Simulation summary

1. LaZn [Pm-3m]: DFT-PBEsol mean density of states in a window of roughly ±0.2 eV centred on EF 1.008 states/eV per atom, average electron speed at the Fermi level 4.278 10⁵ m/s, polycrystalline shear modulus in the Voigt-Reuss-Hill approximation 26.93 GPa, Hill Young's modulus EH 69.15 GPa, C11 73.70 GPa, C12 43.16 GPa